Within RPBE//rev-vdW-DF2, the reaction Rh(cod)(Cp)* → Rh(cyclo[CH2CH2CHCHCH2CHCHCH])(Cp)* + H* on Rh(111) precovered with 7.6 O per nm² (1.57 nm² cell, cod: 1,5-cyclooctadiene) (remark: the layer rearranges into a higher form than its reference, and a lower one may exist; the search may have missed a lower arrangement of the layer; any barrier to entering the layer is left out) is found to have an energy of the transition state relative to the gas-phase reactant of 0.92 eV.

Within RPBE//rev-vdW-DF2, Zn(C₂H₅)₂* → Zn(C₂H₅)* + C₂H₅* on Ir(111) precovered with 11.6 F atoms/nm² (simulation cell of 1.03 nm² in the surface plane) (remark: a reactant or product has no intact minimum; further bonds break past the saddle) is found to have an energy of the transition state relative to the gas-phase reactant of -1.27 eV.

Within RPBE//rev-vdW-DF2, the reaction Ru(EtCp)(dmpd)* → Ru(dmpd)* + (EtCp)* on Ru(0001) precovered with 5.0 H per nm² (1.59 nm² cell, dmpd: 2,4-dimethylpentadienyl) (remark: the search may have missed a lower arrangement of the layer; any barrier to entering the layer is left out; DFT didn't follow the whole path; the saddle is mainly another motion than the bond's breaking) is found to have an energy of the transition state relative to the gas-phase reactant of 2.04 eV.

Within r2SCAN+rVV10//rev-vdW-DF2, the decomposition of surface-bound MoCl₄ to surface-bound MoCl₃ and Cl on Mo(110) with 7.1 coadsorbed NH per nm² (simulation cell of 1.12 nm² in the surface plane) (remark: the same calculation in rev-vdW-DF2 missed its lab check on clean surfaces' barriers; the layer has a lower arrangement that the search missed; the barrier may be far too high, as the path may not begin at the reactant's lowest pose; the layer rearranges into a higher form than its reference, and a lower one may exist; the search may have missed a lower arrangement of the layer) is found to have an energy of the transition state relative to the gas-phase reactant of -4.61 eV and an energy of the transition state less that on the clean surface, both relative to the gas of 1.12 eV.